Calculations on Mg$_{5}$N$_{2}$S$_{2}$ (No. 166) with r2SCAN yield a density of 2.81 g/cm3, a formation energy with respect to competing phases of 109 meV atom⁻¹ and a cohesive energy (E$_{coh}$) of 3.82 eV per atom. With r2SCAN, we obtain for cobalt dihydroxide (Co(OH)$_{2}$) (No. 19) a density of 3.00 g/cm3, a formation energy with respect to competing phases of 61 meV atom⁻¹ and a cohesive energy (E$_{coh}$) of 4.06 eV per atom. In the lab, Co(OH)2 (β, C6 type, P-3m1) shows a density of 3.81 g/cm³. Calculations on PtAl2 (I4/mcm) with r2SCAN yield a density of 8.59 g/cm3, a cohesive energy (E$_{coh}$) of 5.00 eV per atom and a N(E$_{F}$) of 0.376 per eV per atom. Experimentally, PtAl2 (Fm-3m) has a density of 7.963 g/cm³ (X-ray). Calculations on AgBi3S5 (C2/m) with PBE yield a density of 6.44 g/cm3, a formation energy with respect to competing phases of -6 meV atom⁻¹ and a cohesive energy (E$_{coh}$) of 3.14 eV per atom. In experiments on it, the density is 6.8 g/cm³ (pycnometer). Calculations on CuOs$_{2}$La$_{2}$Br (No. 164) with PBE yield a density of 8.20 g/cm3, a formation energy with respect to competing phases of 40 meV atom⁻¹, a cohesive energy (E$_{coh}$) of 5.59 eV per atom and a N(E$_{F}$) of 0.56 per eV per atom. With r²SCAN+D4, we obtain for AlLiSi$_{2}$O$_{6}$ (No. 122) a density of 2.58 g/cm3 and a formation energy with respect to competing phases of 61 meV atom⁻¹. When AlLiSi2O6 (spodumene, C2/c) is measured, the density is 3.18 g/cm³ (single crystal). Calculations on cobalt arsenide sulfide (CoAsS) (No. 31) with r2SCAN yield a density of 6.25 g/cm3, a formation energy with respect to competing phases of -65 meV atom⁻¹ and a cohesive energy (E$_{coh}$) of 4.00 eV per atom. Experiment gives CoAsS (cobaltite, Pca21) a density of 6.33 g/cm³ (natural mineral). Calculations on Cr$_{2}$FeCa$_{5}$O$_{8}$ (No. 47) with r²SCAN+U yield a density of 3.99 g/cm3. Calculations on terbium monophosphide (TbP) (No. 225) with PBE yield a density of 6.82 g/cm3 and a N(E$_{F}$) of 0.10 per eV per atom. With r²SCAN+U, we obtain for Fe$_{3}$Cs$_{4}$I$_{5}$O$_{24}$ (No. 3) a density of 5.31 g/cm3 and a formation energy with respect to competing phases of 49 meV atom⁻¹. With r²SCAN+U, we obtain for FeCaO$_{2}$ (No. 113) a density of 4.15 g/cm3 and a formation energy with respect to competing phases of 34 meV atom⁻¹. Calculations on NaGdC$_{2}$N$_{4}$ (No. 166) with r2SCAN yield a density of 3.66 g/cm3, a formation energy with respect to competing phases of 52 meV atom⁻¹ and a cohesive energy (E$_{coh}$) of 5.68 eV per atom.